First-principles data

r²SCAN+rVV10//rev-vdW-DF2 gives H2(ads) → 2 H(ads) on the Ir(211) surface with a preadsorbed hfac coverage of 2.2 nm⁻² (1.82 nm² cell, hfac: hexafluoroacetylacetonate) (remark: the same calculation in rev-vdW-DF2 missed its lab check on clean surfaces' barriers; the saddle is mainly another motion than the bond's breaking) an Ea of the reverse step, with the products adsorbed apart as the reference of 1.06 eV.